compound, case, method, remark, average distance from the dopant site to its 12 nearest neighbors [Å]
cubic double perovskite Ba2NaOsO6, "zirconium-on-barium substitution, sublattice concentration 1/8", DFT (PBE), doubtful: the result may have an error that comes from the set-up or the analysis, 2.780